formula  space group  case  theory  remark  result
4H-silicon carbide  -  O–vacancy defect pair (O_i–Vac_Si), 4H polytype, charge -1, spin 1/2, on the hexagonal site of Si, about Cs symmetry, nucleus: C with 4 Si at 1.88 to 1.90 Å, 2.87 Å from the atom with the most spin  r²SCAN on HSE06 geometries  in a test radical the isotropic part was over 25% off the all-electron value  A_iso(¹³C) 13.9 MHz; axial component b of the carbon-13 hyperfine tensor (A∥ = a + 2b) 2.87 MHz
carbon  Fd-3m  substitutional N dopant, charge 0, spin 1/2, about C3v symmetry, nucleus: C with 4 C at 1.53 to 1.55 Å, 2.35 Å from the atom with the most spin, mean of 3 alike  HSE  -  A_iso(¹³C) 36.0 MHz; axial component b of the carbon-13 hyperfine tensor (A∥ = a + 2b) 3.05 MHz; net unpaired spin inside the atomic Voronoi polyhedron 0.029 electrons; PAW-sphere s spin population of the atom 0.005 electrons; p-orbital spin population in the atom's PAW sphere 0.014 electrons